Ca2MgSn8 in P4/mmm
functional: r2SCAN
mean net atomic charge of Ca from Bader analysis: 1.32 e
mean net atomic charge of Mg from Bader analysis: 1.52 e
mean net atomic charge of Sn from Bader analysis: -0.52 e